DFT results

intermetallic Ni3AgIn4 (space group P4/mmm), ordered, space group P4/mmm, 33% unlike pairs by LDA (remark: doubtful: it includes the strain energy of another functional's geometry) => energy relative to the Im-3m ordering -30.23 meV/atom
intermetallic Pd3PtCu4 (space group P4/mmm), ordered, space group P4/mmm, 50% unlike pairs by RPA@r²SCAN => energy relative to the Im-3m ordering 27.43 meV/atom